First-principles data

tetragonal Cs3Pb2I2Br5 [I4/mmm] by DFT-r2SCAN -> electronic permittivity by r2SCAN 3.92